Compound	Space group	Case	Method	Remark	Result
CaMg5Se6	Cm	-	DFT (PBEsol)	-	polycrystalline transverse sound velocity 1.903 km s⁻¹; θD^el 212.1 K
SeV	No. 187	in the TiSe lattice	BEEF-vdW	-	density of states within about 0.2 eV of the Fermi energy 1.137 states/eV per atom; average vF 2.446 10⁵ m/s
ZrTi3N2	Imma	-	HSE06 hybrid DFT	-	lowest zone-center optical phonon frequency (negative if imaginary) 63.83 1/cm
CaCuP2Pd	No. 119	-	DFT-LDA	-	enthalpy of formation -0.81 eV per atom
Sr2BiBr	R-3m	-	HSE06 hybrid DFT	-	volume per atom 38.3 Å3/atom
MgZnSe2	R-3m	-	HSE06 hybrid DFT	-	calculated band gap 1.20 eV
AgAlTe4Zn2	No. 121	-	r2SCAN meta-GGA	-	direction-averaged hole mass mh (harmonic mean) 0.294 mₑ
ZnV4GaC2	P-6m2	-	r2SCAN meta-GGA	-	density ρ 6.377 g/cc; mean nearest-neighbour distance 2.177 Å; a-axis lattice constant 2.912 Å; cell length c 12.87 Å; mean distance between the zinc site and the 12 closest atoms 2.821 Å
Hf3InZn2	No. 123	-	MACE-MPA-0 (machine-learned potential)	without LO-TO splitting	highest-frequency Γ mode without LO–TO splitting 178 1/cm
Au3Ag	Pmm2	at 1.5 GPa	PET-OMat-S (machine-learned potential)	-	volume per atom 17.7 Å3/atom
Mg5Sn3Se8	R-3m	-	DFT (PBEsol)	-	volume per atom 22.9 Å3/atom
ordered NbW0.5Mo0.5	No. 99	-	r2SCAN meta-GGA	-	bulk resistivity at room temperature 5.0 uOhm cm
stannite-type Cu2HgSiTe4	-	-0.8% uniaxial strain parallel to [100]	DFT (PBEsol)	-	volume per atom 27.2 Å3/atom
Ag3Se4Ta	No. 215	-	rMS-RPBEl	-	volume per atom 30.6 Å3/atom
LaAs2O4I	P4/mmm	-	HSE06 hybrid DFT	-	density of states within about 0.2 eV of the Fermi energy 0.035 states/eV per atom
Pb3PtS7Te	No. 160	in the Sn3PtS7Te lattice	HSE06 hybrid DFT	-	calculated band gap 0.48 eV
BaCu4P2	No. 166	-	MACE-MPA-0 (machine-learned potential)	-	enthalpy of formation -0.37 eV per atom
Li2TlAsS4	I-42m	-	DFT-LDA	-	lowest zone-center optical phonon frequency (negative if imaginary) 44.56 1/cm
GaAl3P3Sb	Pmm2	-	GFN1-xTB (tight binding)	-	isotropic shear modulus μ (Hill approximation) 25.20 GPa; VRH-averaged elastic modulus E 67.66 GPa; Poisson's ratio from the Hill-averaged bulk and shear moduli 0.342; HV (empirical estimate) 3.805 GPa; vL (polycrystal) 5.587 km s⁻¹; polycrystalline transverse sound velocity 2.735 km s⁻¹
ordered Si0.25Ge0.75O2	No. 81	under biaxial strain of -2.4% in the (001) plane	MACE-MPA-0 (machine-learned potential)	without LO-TO splitting	highest-frequency Γ mode without LO–TO splitting 989 1/cm
CuIn2Ni	No. 123	in the Mg2NiCu lattice	r2SCAN meta-GGA	-	calculated band gap 0.00 eV
Cs2F5NbO	No. 107	-	DFT (PBEsol)	-	isotropic shear modulus μ (Hill approximation) 4.94 GPa; VRH-averaged elastic modulus E 13.25 GPa; stiffness matrix element C11 20.95 GPa; stiffness matrix element C12 11.61 GPa; stiffness matrix element C13 10.08 GPa
K2Na2Te4Ti	No. 21	-	HSE06 hybrid DFT	-	calculated minimum direct band gap 2.191 eV
K2NiF4-type Ca2O4Si	-	-	AFQMC	-	cohesive energy 5.947 eV per atom